Simulation summary

C6H4BrNO (space group P21), under an applied pressure of 2 GPa; rVV10; lowest optical-branch frequency at the BZ center (negative for an imaginary mode) 55.36 cm⁻¹
ScBiTe (space group P4/nmm); DFT (LDA); lowest optical-branch frequency at the BZ center (negative for an imaginary mode) 39.55 cm⁻¹
alpha-krypton difluoride; SevenNet-l3i5+D3(BJ) (machine-learned potential); lowest optical-branch frequency at the BZ center (negative for an imaginary mode) 80.92 cm⁻¹
Be1 Hg3 S1 Te3 (space group R3m); DFT-PBEsol; lowest optical-branch frequency at the BZ center (negative for an imaginary mode) 16.65 cm⁻¹
Co2 Ni1 Si3 Ti3 (space group Cm); SevenNet-0 (machine-learned potential); lowest optical-branch frequency at the BZ center (negative for an imaginary mode) 93.43 cm⁻¹
Co1 Ni2 Pt1 (space group P4/mmm); DFT-PBEsol; lowest optical-branch frequency at the BZ center (negative for an imaginary mode) 146.0 cm⁻¹
C6H22Br4N2Sn (space group P-1); PET-MAD-S 1.6+D3(BJ) (machine-learned potential); lowest optical-branch frequency at the BZ center (negative for an imaginary mode) 31.76 cm⁻¹
Ni2GaS4 (space group Fd-3m); MACE-MPA-0 (machine-learned potential); lowest optical-branch frequency at the BZ center (negative for an imaginary mode) 93.34 cm⁻¹
Mg2AlSi2 (space group Immm); DFT-PBEsol; lowest optical-branch frequency at the BZ center (negative for an imaginary mode) 116.2 cm⁻¹
ordered Cd0.75Hg0.25Se0.625Te0.375 (space group P3m1); PET-OMAD-S (machine-learned potential); lowest optical-branch frequency at the BZ center (negative for an imaginary mode) 13.38 cm⁻¹
O5 Pr2 S2 Zr2 (space group I4/mmm); MACE-MPA-0 (machine-learned potential); lowest optical-branch frequency at the BZ center (negative for an imaginary mode) 47.39 cm⁻¹
C18H10Se2 (space group P21/c); rVV10; lowest optical-branch frequency at the BZ center (negative for an imaginary mode) 45.04 cm⁻¹
C20H20F6O4PS12 (space group P-1), at 1.5 GPa; rVV10; lowest optical-branch frequency at the BZ center (negative for an imaginary mode) 39.13 cm⁻¹
S1 Sb2 Se2 (space group R3m); vdW-DF-cx; lowest optical-branch frequency at the BZ center (negative for an imaginary mode) 56.91 cm⁻¹
CH3Cl (space group P21/c), under an applied pressure of 2 GPa; rev-vdW-DF2; lowest optical-branch frequency at the BZ center (negative for an imaginary mode) 49.41 cm⁻¹
BiAsSe3 (space group R3m); rVV10; lowest optical-branch frequency at the BZ center (negative for an imaginary mode) 32.18 cm⁻¹
LaNbP2 (space group R-3m); DFT-PBEsol; lowest optical-branch frequency at the BZ center (negative for an imaginary mode) 118.4 cm⁻¹
Rh1 Ti6 W5 (space group Immm); SevenNet-l3i5 (machine-learned potential); lowest optical-branch frequency at the BZ center (negative for an imaginary mode) 68.31 cm⁻¹
As2 O6 Ra1 (space group P-31m); DFT-PBEsol; lowest optical-branch frequency at the BZ center (negative for an imaginary mode) 82.16 cm⁻¹
Al4 As5 Bi1 In2 (space group P3m1); DFT-PBEsol; lowest optical-branch frequency at the BZ center (negative for an imaginary mode) 27.28 cm⁻¹
Pt5Pd7 (space group Cm); SevenNet-0 (machine-learned potential); lowest optical-branch frequency at the BZ center (negative for an imaginary mode) 63.55 cm⁻¹
ordered Ge0.5Si0.5O2 (space group Pmmm); DFT-PBEsol; lowest optical-branch frequency at the BZ center (negative for an imaginary mode) 159.0 cm⁻¹; one-third of the trace of the high-frequency dielectric tensor 3.866; long-wavelength refractive index n∞ averaged over polarisation directions 1.966
Ga1 In1 S3 (space group P63/mmc); MACE-MPA-0 (machine-learned potential); lowest optical-branch frequency at the BZ center (negative for an imaginary mode) -105.9 cm⁻¹
Cs1 F3 K2 (space group P-3m1); DFT-PBEsol; lowest optical-branch frequency at the BZ center (negative for an imaginary mode) 58.88 cm⁻¹